Simulation summary

Aluminum-on-copper-site plus copper monovacancy pair in CuAl in No. 12 (beta = 125°) was studied in r2SCAN meta-GGA (remark: this method missed its lab check on diffusion in compounds; a lower path may exist), where its E_m (∥ a) equals 1.55 eV, its total activation enthalpy of diffusion along [100], ΔH_f + ΔH_m, at stoichiometry and 300 °C equals 2.33 eV, its migration energy along a, referenced to the lowest-energy metastable state on the migration path equals 1.47 eV, its migration energy along the b axis equals 1.53 eV, its b-axis diffusion activation energy, E_f + E_m, stoichiometric crystal at 300 °C equals 2.31 eV and its activation energy for b-axis migration, measured from the lowest-lying metastable configuration on the path equals 1.38 eV.
Within HSE06 on r2SCAN geometries, an O atom (bonded to 3 In and 1 Zn at 2.11 to 2.19 Å) in amorphous In-Ga-Zn oxide (In:Ga:Zn = 4:1:1) (defect-free, quenched sample 3) (remark: such values missed their lab check; a learned potential made the glass) is found to have a C_Q(¹⁷O) of 1.18 MHz.